DFT results

| crystal | space group | case | theory | remark | result |
|---|---|---|---|---|---|
| coherent, periodic (110) multilayer of perovskite-phase BaTiO3 and BaZrO3 | - | 3 and 1 cation planes in turn, stress-free, space group Pmm2, pseudocubic axes a ≤ b | DFT-LDA | the same calculation in r2SCAN+rVV10 missed its lab check; the cell is polar, so this may be a frozen ferroelectric's response | soft-mode frequency ωs in the a direction 123 1/cm; soft-mode frequency ωs in the b direction 123 1/cm; soft-mode frequency along the c axis 150 1/cm; soft-mode fraction of the ionic dielectric constant along a 0.51; relative weight of the soft mode in the phonon part of the permittivity (E ∥ b) 0.51; fraction of the c-axis ionic permittivity due to the soft mode 0.30 |
| amorphous indium gallium zinc oxide with an atomic ratio of In:Ga:Zn = 1:4:1 | - | O atom (bonded to 2 Ga and 1 Zn; 2.37 Å from the defect) at interstitial H (charge -1; as a hydroxyl; nearest metals Ga at 2.4 Å, Ga at 2.6 Å, Zn at 2.7 Å, Ga at 2.8 Å and In at 3.0 Å) | r2SCAN meta-GGA | such values missed their lab check; a learned potential made the glass; it may ionize in a larger cell; metals trap two of the electrons, and in HSE06 such forms are almost never as stable as charge +1 | C_Q(¹⁷O) 4.57 MHz; ηQ 0.61 |
| wurtzite aluminum nitride | P6_3mc | defect pair of Al-site Y and Al-site Sc, charge -1, spin 1/2, about C1 symmetry, nucleus: Sc with 4 N at 2.04 to 2.11 Å, part of the defect and with the most spin | r2SCAN on HSE06 geometries | - | site spin magnetisation (Voronoi-cell integration) 0.333 electrons |
| amorphous indium gallium zinc oxide with an atomic ratio of In:Ga:Zn = 2:1:3 | - | Zn atom (bonded to 4 O at 1.88 to 2.11 Å), quenched, defect-free, sample ID 4 | LAK on r2SCAN geometries | such values missed their lab check; a learned potential made the glass | ⁶⁷Zn NQCC (C_Q) -28.2 MHz |